Simulation summary

compound & space group & method & volume [Å^3/atom] \\
\hline
Co4Fe8Te3Se9 & Pm, No. 6 & r²SCAN & 23.1 \\
BaCa2PN & P63/mmc, No. 194 & r²SCAN & 23.6 \\